Calculations on a neutral La-on-Y antisite in lanthanum yttrium oxide (space group R32) (40-atom supercell) with PBEsol yield a computed widest band gap in the vicinity of the Fermi level of 3.815 eV and a computed energy separation between the highest filled and lowest empty states of 3.815 eV.
Calculations on a neutral In-on-As antisite in In3GaAs4 (space group P-43m) (32-atom cell, from the pure elements) with PBE+D3 (remark: doubtful: it includes the strain energy of another functional's geometry) yield a ΔE$_{f}$ of 2.03 eV.
Calculations on a neutral vacancy on the Sn sublattice in GeSi$_{2}$C$_{2}$Sn (space group P3m1) (24-atom supercell) with PBEsol yield an average DOS within approximately ±0.4 eV of the Fermi level of 0.245 states/eV per atom.
With r²SCAN, we obtain for a sheet of Si4H a CBM depth below vacuum of 3.73 eV.